Calculated properties

| Crystal | Space group | System | Theory | Remark | ⁷³Ge Fermi contact hyperfine interaction [MHz] | ⁷³Ge anisotropic hf coupling A_aniso (A∥ = A_iso + 2A_aniso) [MHz] |
|---|---|---|---|---|---|---|
| diamond-cubic germanium | Fd3̄m, no. 227 | N–Al complex (N_Ge–Al_Ge), at the measured lattice, charge -1, spin 1/2, about Cs symmetry, nucleus: Ge with 3 Ge at 2.45 to 2.46 Å, with the most spin | PBEsol on HSE06 geometries | this charge is never the stable one; the isotropic part lacks core polarization | -130 | -13.1 |